Ca2NiAgC (P4/mmm), neutral Ca vacancy, 30-atom cell by hybrid DFT (HSE06) => average DOS within approximately ±0.4 eV of the Fermi level 0.284 states/eV per atom
V4SO7 (Cm, No. 8), distant dopant pair by DFT (r2SCAN) (remark: doubtful) => pair association energy (negative favors association) -0.504 eV
BiSb3TeS5 (Pm, No. 6) by DFT (PBEsol) => atomic volume 25.7 A^3/atom
PtAu5Ag4 (P4/mmm, No. 123) by PET-OMat-S (machine-learned potential) => lowest q = 0 optical phonon frequency ν_opt (minus sign if imaginary) 23.32 1/cm
Na2PdO3 (C2/m), neutral Li interstitial, 36-atom cell, from the pure elements by BLYP (remark: doubtful: it includes the strain energy of another functional's geometry) => E_f -0.20 eV
(010) HfTi2N2 surface (Immm, No. 71), film thickness 8.2 Å by BEEF-vdW => average DOS within approximately ±0.2 eV of the Fermi level 0.554 states/eV per atom
orthorhombic ruthenium diboride, Pt incorporated on the Ru sublattice (Pt_Ru), 1-in-8 replacement by AM05 => average DOS within approximately ±0.4 eV of the Fermi level 0.336 states/eV per atom
hexagonal ditungsten trinitride by rVV10 => atomic volume 11.5 A^3/atom
La6CO5 (C2/m, No. 12) by DFT (r2SCAN) => atomic volume 17.7 A^3/atom
VB2F8 (C2/m, No. 12) by r²SCAN+rVV10 => calculated largest E_g near the Fermi energy 2.948 eV, calculated energy gap between occupied and unoccupied states 2.948 eV
(100) Cu8In surface (I4/mmm, No. 139), film thickness 7.8 Å by hybrid DFT (HSE06) => electron work function 4.38 eV
Pt6AuSn (P4/mmm, No. 123), neutral Pt vacancy (V_Pt) (next to 2 Au, 8 Pt and 2 Sn), cell size N_atoms = 32 by hybrid DFT (HSE06) => average DOS within approximately ±0.4 eV of the Fermi level 0.636 states/eV per atom